Simulation summary

Q: What does r²SCAN give for a neutral H monovacancy (V_H) (site 3 of 3) in BaH4O3 (#26) (32-atom supercell, elemental reference states)?
A: The ΔEf is 2.97 eV.

Q: What does r2SCAN+D4 give for a neutral N vacancy (site 3 of 8) in InGa5Al2N8 (P3m1) (48-atom cell, from the pure elements)?
A: The ΔEf is 4.45 eV.

Q: What does PBEsol give for a neutral S monovacancy (V_S) (site 1 of 5) in Cd8S7Se (#25) (32-atom supercell, elemental reference states)?
A: The ΔEf is 2.98 eV.

Q: What does r²SCAN give for a neutral H monovacancy (V_H) in H2Pb3O3I2 (#2) (40-atom supercell, elemental reference states)?
A: The ΔEf is 2.21 eV.

Q: What does HSE06 give for a neutral Sb monovacancy (V_Sb) (4-fold site) in Ca2Pd4InSb3 (#115) (30-atom supercell, elemental reference states) (remark: doubtful: it includes the strain energy of another functional's geometry)?
A: The ΔEf is 1.93 eV.

Q: What does PBEsol give for a neutral Se monovacancy (V_Se) (4-fold site) in SrAg5Se4 (#71) (30-atom supercell, elemental reference states)?
A: The ΔEf is 1.41 eV.

Task: estimate the SevenNet-0 (machine-learned potential) result for a neutral W vacancy (site 2 of 6) in HfTiW14 (Cmmm) (32-atom cell, from the pure elements).
Answer: ΔEf 2.83 eV

Task: estimate the r2SCAN+D3(BJ) result for a neutral Cu interstitial in InGaAsSb (P-4m2) (32-atom cell, from the pure elements).
Answer: ΔEf 1.57 eV